Simulation summary

Formula & Symmetry & System & Method & Result & lab value \\
\hline
CdZn$_2$Se$_3$ & P3m1, No. 156 & - & HSE06@PBE & calculated energy gap 1.89 eV & - \\
AlAs & - & (110)-oriented surface, 8.1 Å thick & DFT-LDA & E$_{vac}$ − E$_{VBM}$ 5.56 eV & AlAs (F-43m): ionisation energy 6 eV \\
ZrSnS$_4$ & C2/m, No. 12 & sheet, 1 layer thick & rev-vdW-DF2 & electron affinity χ 6.47 eV & - \\
NbMoAl10 & R-3 & - & r²SCAN & density of states N(E) averaged over approximately E$_F$ ± 0.4 eV 0.207 states/eV per atom & - \\